Computed values

Calculations on InHfPo [No. 11] with r2SCAN+rVV10 yield a cell volume per atom of 26.7 A^3/atom.

With r²SCAN, we obtain for AuRu3Sc [No. 14] a net spin moment of 0.00 μB/atom.